Formula & Symmetry & System & Method & Remark & Result & experiment \\
\hline
CdSnO3 & Cmcm & - & AM05 & - & lowest optical phonon at the zone centre (negative if imaginary) 66.99 cm⁻¹ & - \\
Ga2 Hf1 N4 Zn1 & I-42m, no. 121 & - & DD-r2SCANH+SOC & - & calculated smallest direct gap 4.288 eV & - \\
LaRu & P63/mmc & - & HSEsol & doubtful & density of states within about 0.2 eV of the Fermi level 0.354 states/eV per atom & - \\
FeNi2Te4 & C2/m & at 2.5 GPa & N12 & - & calculated band gap 0.00 eV & - \\
Ag1 Al4 & P-6m2, no. 187 & - & r2SCAN & - & resistivity from phonons at 300 K (in the basal plane) 5.922 μΩ cm; resistivity from phonons at 300 K (along c) 10.74 μΩ cm; electron-phonon coupling constant λ 0.428; electrons' mean free path at 300 K 13.99 nm & - \\
Ni2 Te1 & Cmcm, no. 63 & - & MN15-L & - & density of states within about 0.2 eV of the Fermi level 1.020 states/eV per atom & - \\
Hf1 Se2 Te2 Ti1 & Pm, no. 6 & (100)-plane biaxial strain: +1% & OFR2 & - & calculated band gap 0.00 eV & - \\
cadmium orthogermanate (Cd₂GeO₄) & C2/m, no. 12 & - & PBEsol & - & calculated band gap 0.49 eV & Cd2GeO4 (amorphous): optical gap = 3.4 eV \\
Ni1 Ru1 Y2 Zn1 & Imm2, no. 44 & - & MACE-MPA-0 (machine-learned potential) & - & shear modulus (Hill average) 35.23 GPa; Young's modulus (Hill average) 92.92 GPa; Poisson's ratio (Hill average) 0.319; longitudinal speed of sound in a polycrystal 4.404 km/s; transverse speed of sound in a polycrystal 2.272 km/s; elastic Debye temperature 280.9 K & - \\
Ag2In2SeS3 & Pm & - & LAK & - & calculated band gap 0.00 eV & - \\
CsRbSe & F-43m & - & PBEsol & - & volume 45.1 Å³ per atom & - \\
Nb3 Ru1 Ti1 & R3m, no. 160 & - & LDA & - & density of states within about 0.4 eV of the Fermi level 0.867 states/eV per atom; energy of mixing from Ti4Ru and Nb4Ru in the R-3m structure 19.98 meV/atom & - \\
Br4 In1 Na2 Tl1 & P2/m, no. 10 & - & r2SCAN+rVV10 & doubtful: it includes the strain energy of another functional's geometry & energy of formation -1.44 eV per atom & - \\
Ba2 Cu2 Hf1 S5 & C2/m, no. 12 & - & SOGGA & - & energy of formation -1.48 eV per atom & - \\
Au1 Y4 Zn1 & P4/mmm, no. 123 & - & rSCAN & doubtful: it includes the strain energy of another functional's geometry & energy of formation -0.42 eV per atom & - \\
Hf2 V1 W1 & Fm-3m, no. 225 & - & PBEsol & - & lowest optical phonon at the zone centre (negative if imaginary) 100.9 cm⁻¹ & - \\
C1 Ti1 Zr1 & R-3m, no. 166 & - & PBEsol & - & resistivity times mean free path, ρλ (along c) 26.55 10⁻¹⁶ Ω m² & - \\
La3AlO & Pm-3m & - & PBEsol+D3(BJ) & - & density of states within about 0.2 eV of the Fermi level 0.611 states/eV per atom & - \\
Ge3 O4 & P2₁/c, no. 14 & +0.75% uniaxial deformation along [001] & r2SCAN+rVV10 & - & energy relative to the unstrained cell 0.300 meV/atom; uniaxial stress, positive in tension 1.064 GPa & - \\
NaLiSeO4 & I-4 & - & PBEsol & - & elastic constant C33 35.23 GPa; elastic constant C44 12.03 GPa; Poisson's ratio (Hill average) 0.352; longitudinal speed of sound in a polycrystal 4.117 km/s; transverse speed of sound in a polycrystal 1.968 km/s; elastic Debye temperature 267.4 K & - \\
As2 Hg1 Mg1 P2 Sn2 & C2, no. 5 & - & HSEsol & - & volume 25.8 Å³ per atom & - \\
Cu1 Pt1 Sr1 Zn1 & R3m, no. 160 & - & PBEsol & - & density of states within about 0.2 eV of the Fermi level 0.387 states/eV per atom; mean Fermi velocity 6.140 10⁵ m/s & - \\
Sb3GaS4Te2 & Cm & - & rVV10 & - & density 4.946 g/cm³; mean distance to the nearest neighbour 2.636 Å; lattice constant a 19.42 Å; lattice constant b 4.060 Å; lattice constant c 6.981 Å; β of the conventional cell 93.22 ° & - \\
Ba4Mg4Cu3Ag & I4mm & - & r2SCAN+SOC & - & calculated band gap 0.00 eV & - \\
Cd4 S1 Se2 Te1 & Amm2, no. 38 & - & PET-OMAD-S (machine-learned potential) & without LO-TO splitting & top optical phonon 249 cm⁻¹ & - \\
In2Al2SbAs3 & Cm & - & HSE06 & - & calculated band gap 1.05 eV & - \\
Sn2Pb5Si & R3m & - & r2SCAN & doubtful: the cell and its end members may not have kept one structure & energy of mixing from SnSi3 and SnPb3 in the R3m structure 86.59 meV/atom & - \\
S1 Se2 Te1 V2 & P3m1, no. 156 & - & LDA & doubtful & energy of formation -0.69 eV per atom & - \\
Ca1 Ge6 Pt2 Sr1 & Amm2, no. 38 & using the BaSrPt₂Ge₆ cell parameters & PET-OMat-S (machine-learned potential) & without LO-TO splitting & top optical phonon 225 cm⁻¹ & - \\
perovskite YRuO₃ & - & ε_biax = +2.4% in the (010) plane, all other strains zero & HSE06 & - & net moment 0.20 μB per atom & - \\
Ge3 Y1 & Cmcm, no. 63 & -1% uniaxial deformation along [010] & r2SCAN & - & lattice constant a 4.032 Å; lattice constant b 20.89 Å; lattice constant c 3.905 Å; density 6.194 g/cm³; mean distance to the nearest neighbour 2.602 Å; shortest distance from Y to its first shell of neighbours 2.963 Å & - \\
zinc-blende beryllium sulfide & F-43m, no. 216 & (111)-plane biaxial strain: +2% & GAM & - & calculated smallest direct gap 5.637 eV & - \\